[LAK with a full core hole on r2SCAN geometries] low-density a-InGaZnO4 model with ρ = 5.53 g·cm⁻³, O atom (neighbours Ga at 1.81 Å (which has 4 O), Zn at 1.92 Å (4 O), In at 2.17 Å (4 O); 3.32 Å from the defect) at an O vacancy (charge 0; the missing O was bonded to 2 In and 1 Ga; nearest metals In at 1.5 Å, Ga at 1.7 Å, In at 2.5 Å, Zn at 3.2 Å and In at 3.5 Å) (remark: such values missed their lab check; a learned potential made the glass): ΔE_onset (O K-edge XAS, relative to the same atom without the defect) = -0.08 eV, O K-edge XANES centroid shift (same atom, with defect minus without) = -0.16 eV